Computed values

With r2SCAN, we obtain for rhombohedral Tm$_{3}$Pt$_{4}$ (R$\bar{3}$, No. 148) (remark: 4f moments left out) a net moment of 0.00 μB/atom.

With r2SCAN, Reuss's bound at 300 K, we obtain for cubic Fe$_{7}$Ga (Im$\bar{3}$m, No. 229) a Reuss bulk modulus at 300 K by r2SCAN of 163.1 GPa.